{"compound": "ZrNiGe", "space_group": "P63mc", "method": "GGA-PBE", "D_calc [g/cc]": 7.64, "decomposition energy ΔE_d (compound minus competing phases) [meV atom⁻¹]": 11, "cohesive energy (E_coh) [eV/atom]": 5.68, "total DOS at the Fermi energy [per eV per atom]": 0.25}
{"compound": "Pt5Os4Np3", "space_group": "R3m", "method": "GGA-PBE", "D_calc [g/cc]": 18.66, "decomposition energy ΔE_d (compound minus competing phases) [meV atom⁻¹]": 150, "cohesive energy (E_coh) [eV/atom]": 6.65, "total DOS at the Fermi energy [per eV per atom]": 1.69}
{"compound": "YKFr2Cl6", "space_group": "I4/m", "method": "r2SCAN+rVV10", "net spin moment [μB per atom]": 0.0}
{"compound": "perovskite CrGdO3", "method": "r²SCAN", "largest atom-resolved magnetic moment [μ_B]": 6.85, "magnetization [T]": 0.00, "energy of the lowest non-ferromagnetic order relative to the ferromagnetic state [meV per magnetic atom]": -31}
{"compound": "Th2Mg2Ba5O11", "space_group": "I4/mmm", "system": "start: r²SCAN", "method": "GW (G0W0 from r2SCAN)", "calculated E_g [eV]": 4.0}
{"compound": "Li2VPO4F2", "space_group": "C2", "method": "r2SCAN+U", "remark": "the magnetic order is undecided", "net spin moment [μB per atom]": 0.0}
{"compound": "VAgF4", "space_group": "P21/c", "method": "r2SCAN+U", "calculated minimum vertical gap between the valence and conduction bands [eV]": 1.61}
{"compound": "Bi2PdK2", "space_group": "Cmcm", "method": "r2SCAN+rVV10", "net spin moment [μB per atom]": 0.0}